Computed values

| compound | symmetry | case | functional | remark | result |
|---|---|---|---|---|---|
| tetragonal CoPd | P4/mmm | - | PBEsol | - | lowest ω_opt(Γ) (< 0 if imaginary) 171.3 cm^-1 |
| tetragonal Hf5Pt3 | P-4m2 | in the Ti5Pt3 lattice | PET-MAD-S 1.6 (machine-learned potential) | without LO-TO splitting | ω_max(Γ) 279 cm^-1 |